Simulation summary

formula, case, method, remark, out-of-plane IR intensity per cell [km/mol]
α-cristobalite SiO2(101) with 4.9 single silanols per nm², "band of the Si-O stretch of OH bonded to Hf and Si (one mode per cell) at the reacting site before the step O-HfBr3* + H2S → O-HfBr2(SH)* + HBr (earlier: HfBr4 binds at O-H and loses Br as HBr), 1.6 nm² cell", GGA-PBEsol, "not checked against measurements; less sure, as it couples to atoms that were held", 50